Computed values

* a free-standing (001) film of 8 cation layers cut from monoclinic (P21/c) ZrO2, with 2 H2O taken up on each face per 27 Å² cell: PBEsol on r²SCAN+rVV10 geometries (remark: not checked against measurements) energy relative to the bulk monoclinic (P21/c) phase and free H2O at 0 K -28.7 meV per cation
* substrate-free Hf0.5Zr0.5O2 film 6 cation layers thick, cut parallel to the (010) plane of the antipolar Pbca crystal, cations ordered in alternating Hf and Zr planes, 5 H2O added to each face of the 51 Å² surface cell, Miller indices for a 10.0 × 5.2 × 5.1 Å cell: PBEsol on r²SCAN+rVV10 geometries (remark: not checked against measurements) energy relative to the bulk monoclinic (P21/c) phase and free H2O at 0 K -40.2 meV per cation, energy of the crystal that it was cut from relative to the bulk monoclinic (P21/c) phase 40.9 meV per cation